We ran HSE06+D3(BJ) on C6H8N2O2 [P2_1/c] (at 1.5 GPa) (remark: without LO-TO splitting) and found that its ω_max(Γ) is 3218 cm-1.

We ran r2SCAN+D3(BJ) on C6H4BrNO [P2_1] (remark: without LO-TO splitting) and found that its ω_max(Γ) is 3225 cm-1.

We ran r2SCAN on Tl4CdHgTe4 [P2/m] (remark: doubtful: it relaxed to a cell whose proportions differ from the given one's by over 8%; without LO-TO splitting) and found that its ω_max(Γ) is 225 cm-1.

When PtNi15 [P-6m2] is calculated with SevenNet-l3i5 (machine-learned potential) (remark: without LO-TO splitting), the ω_max(Γ) is 294 cm-1.

When Ge7C [P-43m] is calculated with MACE-MPA-0 (machine-learned potential) (remark: without LO-TO splitting), the ω_max(Γ) is 410 cm-1.

When TaCo5 [C2/m] is calculated with PBEsol (remark: without LO-TO splitting), the ω_max(Γ) is 268 cm-1.

We ran r2SCAN+D3(BJ) on carbon ditelluride (CTe2) [Cmce] (at 3 GPa) (remark: without LO-TO splitting) and found that its ω_max(Γ) is 1069 cm-1.

We ran PBEsol on Cr3Au [Cmmm] (remark: not the ground state; doubtful; without LO-TO splitting) and found that its ω_max(Γ) is 300 cm-1.

We ran HSE06+D3 on SnH3Br [Cmc2_1] (remark: without LO-TO splitting) and found that its ω_max(Γ) is 2007 cm-1.

When Ge2Si7C3 [Cm] is calculated with PET-MAD-S 1.6 (machine-learned potential) (remark: without LO-TO splitting), the ω_max(Γ) is 775 cm-1.

When AlWMo2Co12 [P-6m2] is calculated with PET-OMat-S (machine-learned potential) (remark: without LO-TO splitting), the ω_max(Γ) is 335 cm-1.

We ran HSE06 on Rh2Al2Si [P-3m1] (remark: without LO-TO splitting) and found that its ω_max(Γ) is 352 cm-1.

When Pb3S2Br2 [C2/m] is calculated with PBEsol (remark: without LO-TO splitting), the ω_max(Γ) is 233 cm-1.

When Sn2Cd2S3Se [Pmm2] is calculated with PBEsol (remark: without LO-TO splitting), the ω_max(Γ) is 252 cm-1.

When BeSnPBi [Cc] is calculated with PBEsol (remark: without LO-TO splitting), the ω_max(Γ) is 612 cm-1.

We ran EAM (force field) on Pt4PdNi [Cmmm] (remark: without LO-TO splitting) and found that its ω_max(Γ) is 204 cm-1.

When NaSrSbCl6 [P312] is calculated with MACE-MPA-0+D3(BJ) (machine-learned potential) (remark: without LO-TO splitting), the ω_max(Γ) is 243 cm-1.

We ran SevenNet-l3i5 (machine-learned potential) on BaPbZr2O6 [Amm2] (remark: without LO-TO splitting) and found that its ω_max(Γ) is 733 cm-1.

We ran r2SCAN on Co6PtGe4 [P3m1] (remark: doubtful; without LO-TO splitting) and found that its ω_max(Γ) is 309 cm-1.

We ran PET-OMat-S (machine-learned potential) on Pd2PtCu5 [Cmmm] (remark: without LO-TO splitting) and found that its ω_max(Γ) is 232 cm-1.

When L10 NiPd is calculated with EAM (force field) (remark: without LO-TO splitting), the ω_max(Γ) is 254 cm-1.

When SrAg2Pt [Cmcm] is calculated with PET-OMat-S (machine-learned potential) (remark: without LO-TO splitting), the ω_max(Γ) is 146 cm-1.

We ran SevenNet-0 (machine-learned potential) on Hf5C4O [Immm] (remark: without LO-TO splitting) and found that its ω_max(Γ) is 590 cm-1.

When SrPtSn2 [Cmcm] is calculated with PET-MAD-S 1.6 (machine-learned potential) (remark: without LO-TO splitting), the ω_max(Γ) is 191 cm-1.